Computed values

According to r2SCAN, CaZrRuO6 in P-31c has an orbital-resolved DOS at EF for Ca 3d (eV⁻¹ per Ca atom) of 0.043, an orbital-resolved DOS at EF for Zr 4d (eV⁻¹ per Zr atom) of 0.061, an orbital-resolved DOS at EF for Ru 4d (eV⁻¹ per Ru atom) of 1.51 and an orbital-resolved DOS at EF for O 2p (eV⁻¹ per O atom) of 0.41.
According to r2SCAN, CaAgSi in P-6m2 has an orbital-resolved DOS at EF for Ca 3d (eV⁻¹ per Ca atom) of 0.11, an orbital-resolved DOS at EF for Ag 4d (eV⁻¹ per Ag atom) of 0.035 and an orbital-resolved DOS at EF for Si 3p (eV⁻¹ per Si atom) of 0.24.